Calculated properties

- titanium tantalum oxide glass (Ti0.65Ta0.35O2.175): r2SCAN with HSE06's shift (remark: a learned potential made the glass) calculated Tauc gap 4.10 eV, refractive index at 633 nm 2.298
- silicon aluminum titanium oxide glass (Si0.5Al0.25Ti0.25O1.875): r2SCAN with HSE06's shift (remark: a learned potential made the glass) calculated Tauc gap 4.62 eV, refractive index at 633 nm 1.681
- amorphous Si56B25Al10Li9 oxide: r2SCAN with HSE06's shift (remark: a learned potential made the glass) calculated Tauc gap 7.65 eV, refractive index at 633 nm 1.460
- Si-B-O glass (cation ratio Si:B = 82:18): r2SCAN with HSE06's shift (remark: a learned potential made the glass) calculated Tauc gap 8.46 eV, refractive index at 633 nm 1.467
- silicon aluminum magnesium oxide glass (Si0.73Al0.22Mg0.05O1.84): r2SCAN with HSE06's shift (remark: a learned potential made the glass) calculated Tauc gap 6.89 eV, refractive index at 633 nm 1.502
- SiMgON glass (27 at.% Si, 17.2 at.% Mg, 25.1 at.% O and 30.7 at.% N): r2SCAN with HSE06's shift (remark: a learned potential made the glass) calculated Tauc gap 4.53 eV, refractive index at 633 nm 1.840
- amorphous In69W20Ga11 oxide: r2SCAN with HSE06's shift (remark: a learned potential made the glass) calculated Tauc gap 3.41 eV, refractive index at 633 nm 2.082
- tantalum hafnium titanium germanium oxide glass (Ta0.31Hf0.28Ti0.21Ge0.2O2.155): r2SCAN with HSE06's shift (remark: a learned potential made the glass) calculated Tauc gap 4.48 eV, refractive index at 633 nm 2.055
- Ta-Te-O glass (cation ratio Ta:Te = 82:18): r2SCAN with HSE06's shift (remark: a learned potential made the glass) calculated Tauc gap 4.30 eV, refractive index at 633 nm 2.131
- amorphous Si52B25Zr23 oxide: r2SCAN with HSE06's shift (remark: a learned potential made the glass) calculated Tauc gap 6.01 eV, refractive index at 633 nm 1.642
- Ge-Te-Se glass (36 at.% Te and 14 at.% Se, balance Ge): r2SCAN with HSE06's shift (remark: a learned potential made the glass; this method failed a lab check: Tauc gap, between like materials) calculated Tauc gap 0.415 eV
- amorphous Zr66Al22Ti12 oxide: r2SCAN with HSE06's shift (remark: a learned potential made the glass) calculated Tauc gap 4.46 eV, refractive index at 633 nm 2.120
- aluminum silicon oxide glass (Al0.52Si0.48O1.74): r2SCAN with HSE06's shift (remark: a learned potential made the glass) calculated Tauc gap 6.21 eV, refractive index at 633 nm 1.569
- amorphous As30Si24Te26Se20: r2SCAN with HSE06's shift (remark: a learned potential made the glass; this method failed a lab check: Tauc gap, between like materials) calculated Tauc gap 1.23 eV
- Te-Ge-Se glass (35 at.% Ge and 21 at.% Se, balance Te): r2SCAN with HSE06's shift (remark: a learned potential made the glass; this method failed a lab check: Tauc gap, between like materials) calculated Tauc gap 0.638 eV
- aluminum hafnium yttrium oxide glass (Al0.73Hf0.2Y0.07O1.6): r2SCAN with HSE06's shift (remark: a learned potential made the glass) calculated Tauc gap 6.04 eV, refractive index at 633 nm 1.801